DFT results

| compound | space group | functional | remark | highest Γ-point phonon frequency [cm⁻¹] |
|---|---|---|---|---|
| KAl(BH₄)₄ | Fddd, No. 70 | r2SCAN | without LO-TO splitting | 2585 |